| crystal | symmetry | system | method | remark | result | experiment |
|---|---|---|---|---|---|---|
| BeAg2GeSe4 | I-4 | Cl substituting for Se, 1 in 16 | r²SCAN+D3(BJ)-ATM | - | net spin moment of the cell 1 μB; largest spin moment on one atom 0.225 μB | - |
| TiAl3-type VPt3(100) | - | 5.8 Å thick film | vdW-DF-cx | - | magnetic moment 0.4 μB per atom | - |
| In6AlGaPtO8 | F-43m, no. 216 | - | DFT-r2SCAN | - | formation energy -1.8 eV per atom | - |
| Pd2ZnIn(110) | Fm-3m, no. 225 | 4.4 Å thick film | DFT-PBEsol | - | density of states within about 0.2 eV of the Fermi level 0.454 states/eV per atom | - |
| PdNiCu2(10-10) | R-3m, no. 166 | 5.2 Å thick film | WC | doubtful | work function 4.7 eV | - |
| Na2PdH4 | I4/mmm | neutral Na vacancy, 28-atom cell, from the pure elements | DFT-HSE06 | doubtful: it includes the strain energy of another functional's geometry | formation energy 4.3 eV | - |
| HgCr2O4 | Fd-3m | Zn substituting for Hg, 1 in 4 | DFT-HSE06 | - | computed widest gap near the Fermi level 2.670 eV; computed gap between filled and empty levels 2.670 eV; net spin moment of the cell 24 μB; largest spin moment on one atom 2.920 μB | - |
| Ti2V3Si4 | P21/c | (100) surface, 12.1 Å film | PET-OMat-S (machine-learned potential) | - | surface energy 2.1 J/m² | - |
| TiGeO4 | Pmmm | Ga substituting for Ti (site 1 of 2), 1 in 8 | DFT-PBEsol | - | substitution energy 5.4 eV | - |
| V3Al | Pm-3n | Mo substituting for Al, 25% Mo | DFT-PBEsol | - | lattice constant a 4.754 Å; mean distance from the doped site to its 12 nearest neighbours 2.667 Å; change in volume per atom 0.148 % | - |
| AgInGeSe4 | I-4, no. 82 | - | TPSSh | - | computed widest gap near the Fermi level 1.680 eV; computed gap between filled and empty levels 1.680 eV | AgInGeSe4 (tetragonal): band gap = 1.58 eV |
| MnRhNiGa(110) | F-43m, no. 216 | 4.2 Å thick film | r²SCAN+rVV10 | - | work function 4.6 eV | - |
| CdAt2 | R-3m, no. 166 | nanosheet, 1 layer thick | MGGAC | - | ionization energy 6.4 eV | - |
| Sc4PdAg3 | P4/mmm | - | PET-OMat-S (machine-learned potential) | - | shear modulus (Hill average) 25.77 GPa; Young's modulus (Hill average) 70.12 GPa; elastic constant C11 101.9 GPa; elastic constant C12 73.45 GPa; elastic constant C13 76.10 GPa; elastic constant C33 98.83 GPa | - |
| ZnGe2O5 | C2/c, no. 15 | - | ωB97X | - | computed band gap 9.0 eV | - |
| Cu4ZnCdGe2Te8 | C2, no. 5 | - | DFT-r2SCAN | - | volume 28 Å³ per atom | - |
| YZn2Ga | P63/mmc, no. 194 | - | r²SCAN-L | - | density of states within about 0.2 eV of the Fermi level 0.177 states/eV per atom | - |
| MoRu2Ni | P4/mmm, no. 123 | - | AM05 | - | density of states within about 0.4 eV of the Fermi level 0.862 states/eV per atom | - |
| HgTeCl | - | nanosheet | DFT-r2SCAN | - | electron affinity 4.1 eV | - |
| Ba3W2O9 | R-3c, no. 167 | Zn_{W} defect, sublattice concentration 1/4 | DFT-HSE06 | - | computed widest gap near the Fermi level 2.186 eV; computed gap between filled and empty levels 0.753 eV; net spin moment of the cell 4 μB; largest spin moment on one atom 0.700 μB | - |
| Cd2Hg3S3Se2 | Imm2, no. 44 | - | DFT-PBEsol | - | lowest optical phonon at the zone centre (negative if imaginary) 22.02 cm⁻¹ | - |
| ordered In0.75Ga0.25N | Cm, no. 8 | neutral Ga_{i} defect, cell size N_atoms = 32 | DFT-HSE06 | - | computed widest gap near the Fermi level 0.494 eV; computed gap between filled and empty levels 0.000 eV | - |
| Co2Cu2Al(10-11) | R-3m, no. 166 | 6.6 Å thick film | DFT-HSE06 | doubtful: it includes the strain energy of another functional's geometry | surface energy -0.1 J/m² | - |
| Au4Ga3Sn3 | P3m1, no. 156 | neutral Ga_{Au} defect (site 2 of 4), cell size N_atoms = 40 | DFT-HSE06 | - | density of states within about 0.4 eV of the Fermi level 0.290 states/eV per atom | - |
| ditungsten trinitride (W2N3) | - | S_{N} defect (3-fold site) in a sheet, sublattice concentration 1/21 | BEEF-vdW | doubtful: it includes the strain energy of another functional's geometry | substitution energy -1.8 eV | - |
| kyanite (Al2SiO5) | P-1, no. 2 | Ru_{Si} defect (site 1 of 2), sublattice concentration 1/4 | DFT-r2SCAN | - | computed widest gap near the Fermi level 2.171 eV; computed gap between filled and empty levels 1.308 eV | undoped Al2SiO5 (kyanite, P-1): band gap = 9.4 eV (300 K, normal-incidence specular reflectance) |
| SrIrIn2Ga2(001) | Pmma, no. 51 | 7.3 Å thick film | DFT-r2SCAN | - | surface energy 0.8 J/m² | - |
| AgCu2PS4 | Pmn21, no. 31 | Br_{S} defect (site 1 of 3), sublattice concentration 1/16 | vdW-DF2 | - | net spin moment of the cell 1 μB; largest spin moment on one atom 0.250 μB | - |
| Cd3HgS2Se2(11-20) | R3m, no. 160 | 10.5 Å thick film | DFT (LDA) | - | computed band gap 1.0 eV | - |
| Ir5Co(10-10) | P-62m, no. 189 | 16.1 Å thick film | rMS-RPBEl | not the ground state | density of states within about 0.2 eV of the Fermi level 1.182 states/eV per atom; spin polarisation near the Fermi level 1.92 %; largest spin moment on one atom 1.756 μB | - |
| LaAuCuGa2(110) | P4/nmm, no. 129 | 8.7 Å thick film | DFT-PBEsol | - | surface energy 1.2 J/m² | - |
| ZrPdSn | P63/mmc, no. 194 | - | SevenNet-0 (machine-learned potential) | - | formation energy -0.7 eV per atom | - |